{"formula": "Al₃Sc (scandium trialuminide)", "sg": "Pm3̄m", "case": "chemical (antisite) disorder, LRO parameter 0.74, ordered = 1, random = 0", "xc": "PBEsol", "density [g/cm³]": 3.01, "volume change from the perfect crystal with as many sites (uncertain by 0.5 points or more) [%]": 2.4}
{"formula": "amorphous indium gallium zinc oxide with an atomic ratio of In:Ga:Zn = 1:1:4", "case": "Zn atom (neighbours O at 1.93, 1.95 and 1.99 Å; nearest metal Zn at 2.89 Å; 1.93 Å from the defect) at an O vacancy (charge +1; the missing O was bonded to 4 Zn; nearest metals Zn at 1.8 Å, Zn at 1.9 Å, Zn at 2.0 Å, Zn at 2.3 Å and Ga at 3.5 Å)", "xc": "LAK on r²SCAN geometries", "remark": "a learned potential made the glass; this form is never the stable one in HSE06", "net s spin on the atom (in its PAW sphere) [electrons]": 0.020, "net p spin on the atom (in its PAW sphere) [electrons]": 0.035, "net d spin on the atom (in its PAW sphere) [electrons]": 0.010}
{"formula": "hydroxylated m-ZrO₂(1̄11) surface (4.5 bridging OH/nm²)", "case": "reaction MoCl5 → MoCl4* + Cl*, in-plane cell area 1.33 nm²", "xc": "r²SCAN+rVV10", "remark": "other bonds change too", "length of the new Mo-O bond in the product [Å]": 1.72, "length of the new Cl-Zr bond in the product [Å]": 2.51}
{"formula": "vacuum-separated HfO₂ (001) slab containing 6 cation planes and constructed from the non-centrosymmetric orthorhombic structure (space group Pca2_1)", "case": "polar c axis, 1 NH₃ adsorbed on each surface per 26 Å² cell, surfaces labeled by the as-cut polarization", "xc": "HSE06 on r²SCAN+rVV10 geometries", "remark": "not checked against measurements; the film left that phase as it relaxed, and what it became depends on the search; sensitive to the arrangement of H; the k-mesh can miss a band edge", "ionisation energy (polarization's positive face) [eV]": 6.08, "ionisation energy (polarization's negative face) [eV]": 6.08, "electron affinity (polarization's positive face) [eV]": 1.06, "electron affinity (polarization's negative face) [eV]": 1.06, "calculated band gap (counting any surface states) [eV]": 5.02}
{"formula": "bare non-crystalline InGaZnO₄", "case": "Cl atom (bonded to In) of intact adsorbed InCl3, coverage = 0.86/nm2", "xc": "HSE06 ΔSCF on r²SCAN+rVV10 geometries", "remark": "not checked against measurements; one small patch, and a learned potential made the glass", "core-level Cl 2p3/2 binding-energy shift (relative to Cl bonded to In in gaseous InCl3) [eV]": -1.72}
{"formula": "the reaction Ta(NH2)F4* → Ta(HF)(NH)F3* on N-terminated ε-TaN(10-11)", "xc": "harmonic transition-state theory on rev-vdW-DF2", "remark": "this method missed its lab check on barriers", "log10 of the forward rate constant in s⁻¹ (200 °C)": -2.6, "log10 of the forward rate constant in s⁻¹ (300 °C)": 0.3, "log10 of the forward rate constant in s⁻¹ (400 °C)": 2.3, "log10 of the backward rate constant in s⁻¹ (300 °C)": 6.1}
{"formula": "cyclopentadienyl adlayer on Al-terminated Al₃Ti(110)", "case": "slab cell with a surface area of 1.87 nm²", "xc": "rev-vdW-DF2", "work function (3.7 per nm²) [eV]": 4.17, "mean Bader charge per adsorbate (3.7 per nm²) [e]": -0.74, "work function (4.3 per nm²) [eV]": 4.16, "mean Bader charge per adsorbate (4.3 per nm²) [e]": -0.74, "work function (5.4 per nm²) [eV]": 4.37}
{"formula": "amorphous indium gallium zinc oxide with an atomic ratio of In:Ga:Zn = 2:1:2", "case": "Zn atom (bonded to 5 O; to 4 O without the defect; 3.31 Å from the defect) at an O vacancy holding one H (charge -1; as H on metal; the missing O was bonded to 1 In, 1 Ga and 2 Zn; nearest metals Ga at 1.5 Å, In at 1.9 Å, Zn at 2.2 Å, In at 3.0 Å and In at 3.6 Å)", "xc": "r²SCAN", "remark": "such values missed their lab check; a learned potential made the glass; metals trap two of the electrons, and in HSE06 such forms are almost never as stable as charge +1; the sign means little, as η is near 1", "quadrupole coupling C_Q of ⁶⁷Zn [MHz]": -5.8, "field-gradient asymmetry η": 0.96}
{"formula": "Ti single atom + V_Se(top) in free-standing 1T-PtSe₂ monolayer", "xc": "RPBE on r²SCAN+rVV10 geometries", "remark": "not checked against measurements", "barrier to pass through the sheet from where it lands (from above) [eV]": 2.66, "barrier to pass through the sheet from where it lands (from below) [eV]": 0.26}
{"formula": "adlayer of RuCp on Ru(0001)", "case": "slab cell with a surface area of 1.59 nm²", "xc": "rev-vdW-DF2", "remark": "a forced packing, past saturation", "work function (5.0 per nm²) [eV]": 4.00, "mean Bader charge per adsorbate (5.0 per nm²) [e]": -0.04}
{"formula": "dissociation step *Ni(PF₃)₄ → *Ni(PF₃)₃ + *PF₃ on the (110) facet of NiAl terminated by both Al and Ni", "xc": "optB88-vdW//rev-vdW-DF2", "remark": "this method puts whole depositions too far uphill", "reaction energy (each species adsorbed separately) [eV]": -1.08}
{"formula": "SiO₂ (nitrided) on SiC (4H polytype, polar planes)", "case": "C atom (bonded to 4 Si at 1.87 to 1.91 Å; 4.9 Å from the defect's centre; 3.8 Å into the 4H-SiC from the interface at the Si face (0001) of 4H-SiC) at interstitial H (charge -1; 7.1 Å into the 4H-SiC from the interface at the C face (000-1) of 4H-SiC) in a stack", "xc": "HSE06 ΔSCF", "remark": "atoms' shifts narrowly missed their lab check; one small model of the interface", "core-level C 1s binding-energy shift (relative to the same atom without the defect) [eV]": -0.31}
{"formula": "the reaction Ru(CH3CH(CH2)CH3)Cl3* → RuCl3* + CH3CH(CH2)CH3* on Al-terminated RuAl(100)", "xc": "harmonic transition-state theory on r²SCAN+rVV10//rev-vdW-DF2", "remark": "the same calculation in rev-vdW-DF2 missed its lab check on barriers", "log10 of the forward rate constant in s⁻¹ (200 °C)": -2.4, "log10 of the forward rate constant in s⁻¹ (300 °C)": 0.2, "log10 of the forward rate constant in s⁻¹ (400 °C)": 2.1}
{"formula": "Pt(111) (clean surface)", "case": "reaction HfCl4 → HfCl3* + Cl* at a full inhibitor layer of (dimethylamino)trimethylsilane (bound by SiMe3(NMe2) → SiC5H14N* + ½ H2; 1.8 per nm²), less one molecule per cell,, in-plane cell area 1.67 nm²", "xc": "r²SCAN+rVV10", "remark": "an unconfirmed saddle", "reacting Hf-Cl distance at the transition state [Å]": 3.70, "reacting Hf-Pt distance at the transition state [Å]": 3.99, "reacting Cl-Pt distance at the transition state [Å]": 2.33}
{"formula": "the gas-phase silylation SiH3N(CH3)2 + SiHCl3 → SiH3SiCl3 + HN(CH3)2", "xc": "PBE0-D3(BJ)//ωB97X-D3(BJ)", "remark": "not checked against measurements; DFT didn't confirm the whole path", "transition-state enthalpy at 298 K (relative to the separated reactants, singlet path, step 1 of 2) [kJ/mol]": 109.0}
{"formula": "B27 titanium monosilicide", "case": "r2SCAN-optimized geometry with lattice parameters b < c < a", "xc": "r²SCAN + Boltzmann transport with a constant mean free path", "remark": "this method missed its lab check; a component's sign depends on the scattering that is assumed; the bands' parts of the mean Hall coefficient nearly cancel, so unequal scattering could change even its sign", "ordinary weak-field Hall coefficient at 295 K (negative if electron-like) (field along a) [×10⁻¹⁰ m³/C]": -7.99, "ordinary weak-field Hall coefficient at 295 K (negative if electron-like) (field along b) [×10⁻¹⁰ m³/C]": -21.8, "ordinary weak-field Hall coefficient at 295 K (negative if electron-like) (field along c) [×10⁻¹⁰ m³/C]": 1.99, "ordinary weak-field Hall coefficient at 295 K (negative if electron-like) (averaged over directions) [×10⁻¹⁰ m³/C]": -9.28}
{"formula": "the gas-phase dissociative electron attachment e⁻ + AlF3(NCMe) → AlF2(NCMe)⁻ (as loosely held pieces) + F", "case": "NCMe: acetonitrile", "xc": "B2GP-PLYP-D3(BJ)//ωB97X-D3(BJ)", "remark": "not checked against measurements", "thermochemical threshold energy at 0 K [eV]": 5.51}
{"formula": "gas-phase reaction Ag(C5Me5) → Ag + C5Me5", "xc": "PBE0-D3(BJ)", "remark": "not checked against measurements", "bond dissociation enthalpy at 298 K [kJ/mol]": 101.8, "reaction entropy at 298 K and 1 bar [J/(mol K)]": 142}
{"formula": "amorphous indium gallium zinc oxide with an atomic ratio of In:Ga:Zn = 1:3:2", "case": "Zn atom (bonded to 5 O at 1.96 to 2.24 Å), defect-free, melt-quenched sample 1", "xc": "HSE06 on r²SCAN geometries", "remark": "such values missed their lab check; a learned potential made the glass", "quadrupole coupling C_Q of ⁶⁷Zn [MHz]": -20.8}
{"formula": "amorphous TiO₂ with 4.1 OH/nm²", "case": "reaction O-H* + Ru(EtCp)(NC4H4) → O-Ru(EtCp)* + pyrrole (Ru(EtCp)(NC4H4) = (ethylcyclopentadienyl)(pyrrolyl)ruthenium), cell footprint 1.46 nm², gas pressure set to 10 Pa", "xc": "transition-state theory on HSE06-D3(BJ)//r²SCAN+rVV10", "remark": "r2SCAN+rVV10 missed its lab check on sticking probabilities; one patch of a glass that a learned potential made; with estimated vibrations", "log10 of the net rate per site in s⁻¹, ignoring competing reactions (150 °C)": -0.2, "log10 of the net rate per site in s⁻¹, ignoring competing reactions (250 °C)": 2.3, "log10 of the net rate per site in s⁻¹, ignoring competing reactions (350 °C)": 3.4, "log10 of the net rate per site in s⁻¹, ignoring competing reactions (450 °C)": 2.9}
{"formula": "amorphous indium gallium zinc oxide with an atomic ratio of In:Ga:Zn = 2:1:1", "case": "Ga atom (bonded to 5 O; to 6 O without the defect; 2.80 Å from the defect) at interstitial H (charge -1; as a hydroxyl; nearest metals Ga at 2.4 Å, Ga at 2.7 Å, In at 2.7 Å, Ga at 2.8 Å and Ga at 3.1 Å)", "xc": "HSE06 on r²SCAN geometries", "remark": "such values missed their lab check; a learned potential made the glass; the structure isn't a minimum in HSE06; it may ionize in a larger cell; metals trap two of the electrons, and in HSE06 such forms are almost never as stable as charge +1", "quadrupole coupling C_Q of ⁷¹Ga [MHz]": -17.4}
{"formula": "amorphous indium gallium zinc oxide with an atomic ratio of In:Ga:Zn = 3:1:2", "case": "O atom (neighbours Zn at 1.84 Å (which has 3 O), Zn at 1.97 Å (4 O), In at 2.00 Å (4 O); 3.33 Å from the defect) at an O vacancy (charge +1; the missing O was bonded to 1 In, 1 Ga and 2 Zn; nearest metals In at 1.8 Å, Zn at 2.2 Å, Zn at 2.6 Å, Ga at 3.0 Å and Ga at 3.6 Å)", "xc": "r²SCAN", "remark": "a learned potential made the glass; this form is never the stable one in HSE06", "net s spin on the atom (in its PAW sphere) [electrons]": 0.002, "net p spin on the atom (in its PAW sphere) [electrons]": 0.047}
{"formula": "amorphous Ga-Zn mixed oxide with a molar Ga-to-Zn ratio of 2:1", "case": "O atom (bonded to 3 Ga; 2.54 Å from the defect) at interstitial H (charge +1; as a hydroxyl; nearest metals Ga at 2.4 Å, Zn at 2.5 Å, Zn at 2.5 Å, Ga at 2.7 Å and Ga at 2.8 Å)", "xc": "HSE06 on r²SCAN geometries", "remark": "such values missed their lab check; a learned potential made the glass", "quadrupole coupling C_Q of ¹⁷O [MHz]": 6.10}
{"formula": "cyclo[C(CH₂CH₃)(O)CHCCHCH]* + O* → cyclo[C(CH₂CH₃)(O)CCCHCH]* + OH* on Rh(211)", "xc": "r²SCAN+rVV10//rev-vdW-DF2", "remark": "the same calculation in rev-vdW-DF2 missed its lab check; the slab's lower magnetic state isn't used", "activation barrier from the separately adsorbed reactants [eV]": 1.04}
{"formula": "α-cristobalite SiO2(101) with 4.9 single silanols per nm²", "case": "band of the antisymmetric Hf-Cl stretch of Cl bonded to Hf (mixed with the torsion of OH bonded to Si; one mode per cell) at the reacting site before the step O-HfCl3* + N2H4 → O-HfCl2(NHNH2)* + HCl (earlier: HfCl4 binds at O-H and loses Cl as HCl), 1.6 nm² cell", "xc": "PBEsol", "remark": "such values missed their lab check in r2SCAN+rVV10; less sure, as it couples to atoms that were held", "harmonic wavenumber [cm-1]": 343}
{"formula": "bond-breaking step N₂H₄* → NH₂NH* + H* on bromine-precovered molybdenum (110), 6.2 Br nm⁻²", "case": "slab cell with a surface area of 1.12 nm²", "xc": "harmonic transition-state theory on rev-vdW-DF2", "remark": "this method missed its lab check on clean surfaces' barriers; any barrier to entering the layer is left out", "log10 of the reaction probability per collision from the gas (300 °C, if the layer doesn't block it)": 0.0}
{"formula": "lutetium-doped AlN, hexagonal BN-like polymorph with planarity enforced, 8.33% cation-site doping", "case": "epitaxial constraint: wurtzite-phase (0001), biaxial strain -3%, single quasirandom configuration, Al₄₄Lu₄N₄₈", "xc": "HSE06 on r²SCAN+rVV10 geometries", "remark": "not checked against measurements", "highest filled level relative to the wurtzite film's (aligned at the anions) [eV]": 1.29, "lowest empty level relative to the wurtzite film's (aligned at the anions) [eV]": 0.07}
{"formula": "Ge DB with Ge_2O backbonding near the GeO₂/Ge(001) interface", "case": "0.9 Å into the Ge from interface 1, total charge +1, reaction: Ge-H + H in a bond of the channel → bare Ge + H2", "xc": "r²SCAN", "remark": "one path at one site in one model; not checked against measurements", "reaction energy (final less initial state) [eV]": 0.07}
{"formula": "amorphous In-Zn mixed oxide with a molar In-to-Zn ratio of 1:5", "case": "O atom (bonded to 1 In and 3 Zn; 2.48 Å from the defect) at interstitial H (charge -1; as H on metal; nearest metals Zn at 1.7 Å, Zn at 1.9 Å, Zn at 2.3 Å, Zn at 2.6 Å and Zn at 3.1 Å)", "xc": "r²SCAN", "remark": "such values missed their lab check; a learned potential made the glass; usually not the lowest form at this charge", "quadrupole coupling C_Q of ¹⁷O [MHz]": 2.59, "field-gradient asymmetry η": 0.77}
{"formula": "gallium-doped Hf₀.₅Zr₀.₅O₂ in the polar Pca2_1 phase, Ga on 6.25% of cation sites with compensating V_O on 1.56% of O sites", "case": "biaxially strained (-1%) (111) film, single Hf₁₅Zr₁₅Ga₂O₆₃ SQS, coherent polarization reversal through the tetragonal structure", "xc": "r²SCAN+rVV10", "remark": "the tetragonal structure is distorted", "mean travel of the anions relative to the cations [Å]": 0.485, "effective charge of an anion over its travel [e]": -1.96}
{"formula": "wurtzite ZnO(0001) slab prefluorinated with 5.6 bridge-site F/nm² and then modified by substituting 2 F for each of 5.5 O/nm²", "case": "removal of one surface atom as ZnF2(g), 1.08 nm² slab cell", "xc": "rev-vdW-DF2//r²SCAN+rVV10", "remark": "not checked against measurements; an upper bound; the polar slab has an unscreened field", "removal energy (at the easiest site found, with any ligands taken from the surface) [eV]": 3.26}
{"formula": "clean α-Al₂O₃(0001) surface", "case": "surface O atom (bonded to 5 Al; 2.2 Å below the adsorbate-free surface's top heavy atom; one of 2 alike) beside reacted AlMe3 (split into CH3Al (on O) and 2 × CH3 (on Al)), coverage = 0.73/nm2", "xc": "r²SCAN ΔSCF on r²SCAN+rVV10 geometries", "remark": "its lab check passed, but had no case like this; other products may be lower", "core-level O 1s binding energy (from the vacuum level of the adsorbate-free surface, calibrated to one measured line) [eV]": 535.73, "core-level O 1s binding-energy shift (relative to the substrate's own line) [eV]": 0.39, "initial-state part of the O 1s shift (relative to the substrate's own line) [eV]": 0.43, "final-state (screening) part of the O 1s shift (relative to the substrate's own line) [eV]": -0.04}